Computed values

| Formula | Case | Functional | Remark | Result |
|---|---|---|---|---|
| amorphous InGaZnO_x (In/Ga/Zn molar ratio 3/1/2) | Zn atom (bonded to 3 O and 1 H; to 4 O without the defect; 1.79 Å from the defect) at an O vacancy holding one H (charge -1; as H on metal; the missing O was bonded to 1 In, 1 Ga and 2 Zn; nearest metals Zn at 1.9 Å, Ga at 1.9 Å, Zn at 2.4 Å, In at 3.2 Å and Ga at 3.4 Å) | HSE06 on r²SCAN geometries | such values missed their lab check; a learned potential made the glass; it may ionize in a larger cell; metals trap two of the electrons, and in HSE06 such forms are almost never as stable as charge +1 | quadrupole coupling C_Q of ⁶⁷Zn -18.3 MHz |
| atomic Si adsorbed on the Y-terminated (010) facet of YSi (structure type CrB) | most stable bulk-truncated termination | RPBE + transition-state theory with r²SCAN vibrations | the same calculation in r2SCAN missed its lab check on pure metals' adatoms; this ideal face wouldn't be stable in equilibrium | log10 of the defect's own diffusion coefficient in cm²/s at 300 °C (across [001]) -20.9 |
| Si(100)-(2×1), with one OH and one H on each dimer, and every OH on the same side of the row | band of the Si-H stretch of SiH bonded to three Si (2 modes per cell) at the reacting site before the step O-H* + MoO2Cl2 → O-MoO2Cl* + HCl, 1.2 nm² cell | rev-vdW-DF2 | not checked against measurements | infrared intensity (per cell, field normal to the surface) 35 km/mol |
| pair of neutral Cr and In atoms in vacuum | most stable electronic state found within the spin-unrestricted approach | scalar-relativistic MP2 | unlike r2SCAN's | net number of unpaired spins (0.3 Å apart) 1; net number of unpaired spins (1.4 Å apart) 7; net number of unpaired spins (1.6 Å apart) 7; net number of unpaired spins (1.8 Å apart) 7; net number of unpaired spins (2 Å apart) 7 |
| pair of neutral Na and Rb atoms in vacuum | lowest-energy electronic solution found, vs. two non-interacting atoms | scalar-relativistic PBE0 | not checked against measurements | interaction energy (3 Å apart) -0.332 eV |
| C1 (CaF2-type) CoSi₂ with Ta substituted on Si sites at the Σ11 (113)[11̄0] symmetric tilt grain boundary | one solute per 0.94 nm² of boundary area | DFT (PBEsol) | not checked against measurements | segregation energy from a substitutional site in bulk CoSi2 (negative if bound) (most stable site) -0.52 eV |
| the gas-phase dissociative ionization e⁻ + GeH2(OH) → GeH2⁺ (as loosely held pieces) + OH + 2 e⁻ | - | B2GP-PLYP-D3(BJ)//ωB97X-D3(BJ) | not checked against measurements | thermochemical threshold energy at 0 K 11.93 eV |
| elementary step CH₃CH₂OH* + Cl* → CH₃CH₂O* + HCl* on Ru(0001) | - | rev-vdW-DF2 | this method missed its lab check | activation barrier from the separately adsorbed reactants 1.82 eV |
| intermediate in the gas-phase exchange of ligands between NbF₅ and BH₃ to give NbHF₄ and BH₂F | in the singlet state, with the new bonds and those yet to be cleaved | r²SCAN-D4//ωB97X-D3(BJ) | not checked against measurements | enthalpy at 298 K relative to the separated reactants -63.4 kJ/mol |
| gas-phase reaction TaCl5 + NH3 → TaCl4(NH2) + HCl | - | transition-state theory on ωB97M(2)//PBE0-D3(BJ) | not checked against measurements; the barrier from the reactants' complex may be much higher | log10 of the rate per molecule in s⁻¹ under 100 Pa of the co-reactant (200 °C) -0.2; log10 of the rate per molecule in s⁻¹ under 100 Pa of the co-reactant (300 °C) 0.4; log10 of the rate per molecule in s⁻¹ under 100 Pa of the co-reactant (400 °C) 0.8 |
| the gas-phase reaction BH2(NEt2) → BH(NEt2) + H | - | ωB97M(2)//PBE0-D3(BJ) | not checked against measurements | bond dissociation enthalpy at 298 K 445.7 kJ/mol |
| Cu(vtms) adsorbed on Al-terminated θ-CuAl2(001) | vtms: vinyltrimethylsilane, SiC5H12 | optB88-vdW//rev-vdW-DF2 | the same calculation in rev-vdW-DF2 missed its lab check | formation energy (against Cu(s), CH4(g), SiH4(g) and H2(g)) 2.16 eV |